Computed values

gas-phase reaction VO(NMe2)3 → V(O)H(NMe2)2 + MeN=CH2 by transition-state theory on PBE0-D3(BJ) (remark: not checked against measurements) => log10 k∞ (s⁻¹) at 200 °C -10.8, log10 k∞ (s⁻¹) at 300 °C -6.6, log10 k∞ (s⁻¹) at 400 °C -3.6
gas-phase reaction Ti(OMe)3(OiPr) → TiH(OMe)3 + Me2CO by transition-state theory on PBE0-D3(BJ) (remark: not checked against measurements; the saddle lies below the separated products) => log10 k∞ (s⁻¹) at 200 °C -8.9, log10 k∞ (s⁻¹) at 300 °C -5.0, log10 k∞ (s⁻¹) at 400 °C -2.2